Simulation summary

Within transition-state theory with Eckart tunneling on PBE0-D3(BJ)//ωB97X-D3(BJ), the homogeneous gas-phase protolytic reaction between SiBr$_2$(NH$_2$)$_2$ and NH$_3$ producing SiBr(NH$_2$)$_3$ and HBr (remark: the same calculation in ωB97M-V missed its lab check on rates; a lower saddle may exist) is found to have a log₁₀ of the rate coefficient in cm³ molecule⁻¹ s⁻¹ at 100 °C in the high-pressure limit of -13.9, a log₁₀ of the rate coefficient in cm³ molecule⁻¹ s⁻¹ at 200 °C in the high-pressure limit of -13.4, a log₁₀ of the rate coefficient in cm³ molecule⁻¹ s⁻¹ at 300 °C in the high-pressure limit of -13.4 and a log₁₀ of the rate coefficient in cm³ molecule⁻¹ s⁻¹ at 400 °C in the high-pressure limit of -13.5.

Within r2SCAN+rVV10 on rev-vdW-DF2 geometries, an ordered monolayer of the phosphonic acid C11H25O3P (R-PO(OH)2 → RPO3H* + ½ H2, R = undecyl) on pristine Al(111) (1-molecule cell, 4.84 molecules/nm²) (remark: not checked against measurements; a thicker slab binds a little more weakly) is found to have an average reaction energy per adsorbate (uncoated surface and gas as reference, negative = favourable) of -3.34 eV.

Within optB88-vdW//rev-vdW-DF2, the reaction Ir(EtCp)(chd)* + O* → Ir(chd)* + cyclo[C(CH2CH3)(O)CHCHCHCH]* on Ir(211) (chd: 1,3-cyclohexadiene) (remark: the same calculation in rev-vdW-DF2 missed its lab check; an adsorbate's ring lies on the surface, and has nearly left its metal; a much lower path may exist; only an estimate, as no saddle converged) is found to have an E$_{act}$ vs. separately adsorbed reactants of 3.75 eV.

The etch step COF2(g) → COF (on 1 La and 1 O) + F (on 3 La), with the surface's La-O formed (COF2 breaking its C-F bond) on clean hexagonal La$_2$O$_3$(0001) (1.20 nm² surface cell) was studied in HSE06-D3(BJ)//r2SCAN+rVV10 (remark: the saddle covers only a later part of the step), where its calculated band gap of the thin slab at the transition state, including surface states equals 5.41 eV.

Within binary-encounter-Bethe (BEB) theory on G0W0 levels//ωB97X-D3(BJ), gaseous AsH2(SiMe3) (name: (trimethylsilyl)arsine) (remark: not checked against measurements) is found to have a rate coefficient for ionization by electron impact (Maxwell–Boltzmann distribution, k_BT_e = 2 eV) of 6e-16 m³/s, a rate coefficient for ionization by electron impact (Maxwell–Boltzmann distribution, k_BT_e = 3 eV) of 4.6e-15 m³/s, a rate coefficient for ionization by electron impact (Maxwell–Boltzmann distribution, k_BT_e = 5 eV) of 2.9e-14 m³/s and a rate coefficient for ionization by electron impact (Maxwell–Boltzmann distribution, k_BT_e = 10 eV) of 1.4e-13 m³/s.

Randomly distributed substitutional Ge on Al sites in tetragonal Al$_2$Cu (I4/mcm, no. 140) (Al-site fraction 4%, overall site fraction 2.9/100, no phonons, direction-averaged) was studied in r2SCAN + Kubo-Greenwood on PBEsol geometries, where its ρ$_0$ equals 5.3 uOhm cm and its residual electrical resistivity normalized by defect concentration equals 1.9 μΩ cm per % of sites.

An O atom (bonded to 1 In and 2 Ga; 2.95 Å from the defect) at interstitial H (charge +1; as a hydroxyl; nearest metals Ga at 2.2 Å, Ga at 2.5 Å, In at 2.7 Å, In at 2.8 Å and Ga at 2.8 Å) in amorphous In-Ga-O with In:Ga = 2:1 was studied in HSE06 on r2SCAN geometries (remark: such values missed their lab check; a learned potential made the glass), where its electric quadrupole coupling constant C_Q of the O-17 nucleus equals 6.45 MHz.

Within G0W0@ωB97X-D3(BJ)//ωB97X-D3(BJ), gaseous Mg(EtCp)(OH) (name: (ethylcyclopentadienyl)(hydroxo)magnesium) is found to have a binding energy of the occupied level numbered 1 from the HOMO, degenerate sets counted once of 8.6 eV.